Task: estimate the HSE06 + SOC result for holes in CuGeSiP3 (Cm).
Answer: thermopower at 300 K for a doping level of 1e+18 cm⁻³ 509 μV/K, thermopower at 300 K for a doping level of 1e+19 cm⁻³ 313 μV/K, thermopower at 300 K for a doping level of 1e+20 cm⁻³ 128 μV/K and thermopower at 300 K for a doping level of 1e+21 cm⁻³ 17 μV/K

Task: estimate the r2SCAN+U result for CoMnCr2O6 (R3) (remark: without LO-TO splitting).
Answer: highest phonon wavenumber at q = 0 (without LO–TO splitting) 656 cm^-1

Q: What does r²SCAN give for La2CuTiO6 (P2_1/c) (remark: without LO-TO splitting)?
A: The highest phonon wavenumber at q = 0 (without LO–TO splitting) is 691 cm^-1.

Q: What does r2SCAN+rVV10 give for 3R-WSe2 (R3m) (at 600 K)?
A: The κ_L is 19 W m-1 K-1, the phonon thermal conductivity of the isotopically pure crystal is 19 W m-1 K-1, the lattice thermal conductivity κ_L for 100 nm grains is 10 W m-1 K-1, the thermal diffusivity α (lattice only) is 9.5 mm²/s, the isochoric heat capacity per unit volume is 1.96 MJ/(m³ K) and the specific-heat-weighted anharmonic phonon linewidth in percent of frequency is 0.49.

Task: estimate the r2SCAN+rVV10 result for MgInGaTe4 (I-4).
Answer: Mg RMS displacement per axis at 298 K 0.136 Å, In RMS displacement per axis at 298 K 0.128 Å, Ga RMS displacement per axis at 298 K 0.121 Å and Te RMS displacement per axis at 298 K 0.122 Å

Q: What does r²SCAN give for SrMn2S4 (Fdd2) (at 600 K)?
A: The cubic force at classical thermal amplitudes (% of harmonic) is 29, the four-phonon scattering as a percentage of all scattering of heat-carrying phonons is 15 and the coherences' conductivity κ_C as a percentage of total lattice thermal conductivity is 21.

Task: estimate the r2SCAN + SOC result for negative charge carriers (e⁻) in SrTiV2O8 (C2/m).
Answer: peak τ-scaled power factor σS²/τ at 300 K 7.0 ×10¹⁰ W/(m K² s), peak τ-scaled power factor σS²/τ at 600 K 14 ×10¹⁰ W/(m K² s) and peak τ-scaled power factor σS²/τ at 900 K 18 ×10¹⁰ W/(m K² s)

Task: estimate the HSE06 + SOC result for negative charge carriers (e⁻) in Ba3Si4 (P4_2/mnm).
Answer: thermopower at 900 K for a doping level of 1e+18 cm⁻³ -183 μV/K, thermopower at 900 K for a doping level of 1e+19 cm⁻³ -205 μV/K, thermopower at 900 K for a doping level of 1e+20 cm⁻³ -222 μV/K and thermopower at 900 K for a doping level of 1e+21 cm⁻³ -97 μV/K

Q: What does HSE06 + SOC give for holes in Zr2TiSnO8 (P2)?
A: The thermopower at 600 K for a doping level of 1e+18 cm⁻³ is 810 μV/K, the thermopower at 600 K for a doping level of 1e+19 cm⁻³ is 612 μV/K, the thermopower at 600 K for a doping level of 1e+20 cm⁻³ is 415 μV/K and the thermopower at 600 K for a doping level of 1e+21 cm⁻³ is 225 μV/K.

Q: What does r²SCAN give for TlCd(NO2)3 (R3) (remark: without LO-TO splitting)?
A: The highest phonon wavenumber at q = 0 (without LO–TO splitting) is 1370 cm^-1.

Task: estimate the r²SCAN result for ZnInAlS4 (I-4).
Answer: optical permittivity ε_opt 5.10, ionic contribution to the dielectric constant 3.21, refr. index 2.26, birefringence magnitude 0.014, R (below E_g) 0.149 and electronic polarizability 21.9 Å³ per formula unit

Task: estimate the r²SCAN result for SrCuO2(O2) (P-1).
Answer: formation energy per atom -1.29 eV/atom

Task: estimate the r²SCAN result for BaIrIn2 (Cmcm).
Answer: Ba RMS displacement per axis at 298 K 0.109 Å, Ir RMS displacement per axis at 298 K 0.096 Å and In RMS displacement per axis at 298 K 0.101 Å

Task: estimate the r2SCAN+rVV10 and r2SCAN result for BaLaAgTeS2 (Cmcm).
Answer: Fröhlich α (electrons) 2.69, E_b (electron polaron) 66 meV, Fröhlich α (holes) 2.25, hole-polaron binding energy E_b 54 meV, polaron-renormalized hole effective mass 1.2 m0 and mean LO phonon frequency ω_LO 24 meV

Task: estimate the r2SCAN + SOC result for hole carriers in andalusite (Al2SiO5).
Answer: peak τ-scaled power factor σS²/τ at 300 K 9.9 ×10¹⁰ W/(m K² s), peak τ-scaled power factor σS²/τ at 600 K 17 ×10¹⁰ W/(m K² s) and peak τ-scaled power factor σS²/τ at 900 K 18 ×10¹⁰ W/(m K² s)

Task: estimate the HSE06 + SOC result for electrons in PdSb2F12 (P-1) (remark: The electrons are so heavy that they may hop rather than move in bands, which the calculation assumes).
Answer: thermopower at 300 K for a doping level of 1e+18 cm⁻³ -752 μV/K, thermopower at 300 K for a doping level of 1e+19 cm⁻³ -553 μV/K, thermopower at 300 K for a doping level of 1e+20 cm⁻³ -354 μV/K and thermopower at 300 K for a doping level of 1e+21 cm⁻³ -150 μV/K